CaMg3Ga2 in Immm
functional: r²SCAN
imaginary dielectric function ε2 (interband only) at 3 eV: 13
imaginary dielectric function ε2 (interband only) at 5 eV: 3.3